DFT results

compound, symmetry, system, theory, remark, result
monoclinic HfO2, P21/c, "Se on O's site, charge +2, on the O site with 3 Hf at 2.04 to 2.14 Å", r²SCAN, "such values missed their lab check, which had only other elements; the frozen core may make Hf's shifts 10 to 20% too large", "initial-state Hf 4f BE shift vs. pristine bulk (one atom at 2.4 Å from the defect center, lower-valued of 2 distinct environments there) 0.45 eV; initial-state Hf 4f core-level binding energy shift relative to the pristine crystal for an atom 2.4 Å from the defect center (higher value of 2 inequivalent site types at that distance) 0.56 eV; initial-state Hf 4f core-level binding energy shift relative to the pristine crystal for an atom 2.8 Å from the defect center 0.62 eV; initial-state Hf 4f core-level binding energy shift relative to the pristine crystal for an atom 3.2 Å from the defect center 0.53 eV"
ordered Hf0.5Zr0.5O2, Pc, "N interstitial defect (N_i), -1 charge state, polar o-phase, Hf and Zr ordered on alternate (001) planes, O site with O–Zr = 2.04–2.16 Å (×2) and O–Hf = 2.13 Å (×1)", r²SCAN, "such values missed their lab check, which had only other elements; the frozen core may make Hf's shifts 10 to 20% too large", initial-state Hf 4f core-level binding energy shift relative to the pristine crystal for an atom 2.4 Å from the defect center -0.31 eV; initial-state Hf 4f core-level binding energy shift relative to the pristine crystal for an atom 3.0 Å from the defect center 0.04 eV; initial-state Hf 4f core-level binding energy shift relative to the pristine crystal for an atom 4.9 Å from the defect center -0.25 eV